At the r²SCAN+rVV10 level, low clinoferrosilite (ferrous metasilicate) shows a density of 4.07 g/cm³ and a cohesive energy of 6.01 eV/atom. Measurements on FeSiO3 (P21/c) find a density of 4.068 g/cm³ (clinoferrosilite, 298 K).

According to r2SCAN, Na2CoO3 (space group Cmc21) has a bulk modulus of 56 GPa.

According to r2SCAN, MoMn₅C₃ (space group Cm) has a bulk modulus of 168 GPa.

At the r2SCAN level, CaAgTe₂ (space group P6₃/mmc) shows a formation energy of -0.75 eV per atom.

At the G0W0 from HSE06 level, Cu2MnGeO4 (space group Pmn21) (start: HSE06) shows a band gap by G0W0 from HSE06 of 1.46 eV, a least direct gap within one spin by G0W0 from HSE06 of 1.46 eV, a splitting of the conduction edge between the spins by G0W0 from HSE06 of 0.00 eV and a splitting of the valence edge between the spins by G0W0 from HSE06 of 0.00 eV.

At the r2SCAN level, the (331) surface of Co8B (space group Fm-3m) shows a work function of 4.62 eV.

According to r²SCAN+rVV10, Nb₂SiO₅ (space group C2/m) has a net magnetic moment of 0.00 μB per atom.

At the r2SCAN level, Cu₂Fe₃CrO₈ (space group P222₁) shows a computed least direct gap of 0.49 eV.

At the HSE06 level, MnScO₃ (space group Cc) shows a computed band gap of 2.66 eV.

At the HSE06 level, Pb₃Yb₂SnTe₆ (space group P3m1) shows a computed least direct gap of 1.19 eV.

According to PBEsol, the (101) surface of MoCrRu4ZnAl (space group P4/mmm) has a surface energy of 2.98 J/m².

At the r2SCAN level, Mg₂MoO₅ (space group Cc) shows a computed band gap of 3.07 eV.